PdAgRb3O4 (Cmcm) | HSE | calculated direct gap E_g^dir 2.40 eV
Pb3SrO6 (R3) | HSE | calculated direct gap E_g^dir 1.89 eV | calculated band gap with SOC 0.97 eV
Rb2IO6N (Cm) | r²SCAN | calculated direct gap E_g^dir 3.40 eV
Nb3Na2RbO9 (Pmc21) | HSE | calculated direct gap E_g^dir 3.66 eV
Cs2HF (Fm-3m) | r²SCAN | calculated direct gap E_g^dir 4.37 eV
Ba3Br5F (Amm2) | HSE | calculated direct gap E_g^dir 5.05 eV
W4YNa5O16 (I41/a) | HSE | calculated direct gap E_g^dir 5.74 eV
Rb3Ga4AsBr12 (I23) | HSE | calculated direct gap E_g^dir 4.28 eV
CdNa6Cl8 (Fm-3m) | HSE | calculated direct gap E_g^dir 5.60 eV
Na5O2Cl (R3m) | HSE | calculated direct gap E_g^dir 2.59 eV
HgVAsO6 (P3) | HSE | calculated direct gap E_g^dir 2.71 eV
CaP2O6 (P1) | r²SCAN | calculated direct gap E_g^dir 5.98 eV